compound  theory  remark  ΔE<sub>rxn</sub> (species adsorbed separately) [eV]
MoO(NH)(OH)* → MoO(H<sub>2</sub>O)N* on the Mo/N-terminated β-Mo<sub>2</sub>N(001) surface  RPBE//rev-vdW-DF2  this method puts whole depositions too far uphill  0.97